At the r²SCAN with HSE06 band edges level, a W3Mo gate on ZrO2 (remark: a learned potential made the glass; doubtful) shows a hole barrier height of 3.869 eV.
At the r²SCAN level, NbH2 on an AlN(000-1) substrate shows an interface energy E_int of 1.24 J/m2.